Simulation summary

Calculations on K2Pb2Se5 [C2/c, #15] with DFT (LDA) yield a volume of 27 A^3/atom.
Calculations on NaLaTi2O6 [I-42m, #121] (8 GPa) with MACE-MPA-0 (machine-learned potential) yield a volume of 11 A^3/atom.